## monoclinic Cs4Bi2O5 (space group Cm)
HSE06 results
calculated band-gap energy: 3.93 eV

## C15H14BrNO (space group C2)
r²SCAN+rVV10 results
electron occupation of the 2p subshell per nitrogen atom: 3.6
band center ε_2p − E_VBM of occupied N states: -3.82 eV
electron occupation of the 4p subshell per bromine atom: 5.0
band center ε_4p − E_VBM of occupied Br states: -2.47 eV

## orthorhombic Tb2GeB2O8 (space group Pbcn)
r²SCAN shifted to the HSE06 gap results
long-wavelength refractive index: 1.83
ε_inf: 3.34
589 nm refractive index: 1.85
static electronic birefringence: 0.038
refractive-index anisotropy at 589 nm: 0.039
Abbe number (νd): 65

## tetragonal Sc6InAl (space group P4/mmm)
r²SCAN results
average volume of scandium atoms by Bader partitioning: 16.3 Å^3
average volume of indium atoms by Bader partitioning: 39.9 Å^3
average volume of aluminum atoms by Bader partitioning: 37.3 Å^3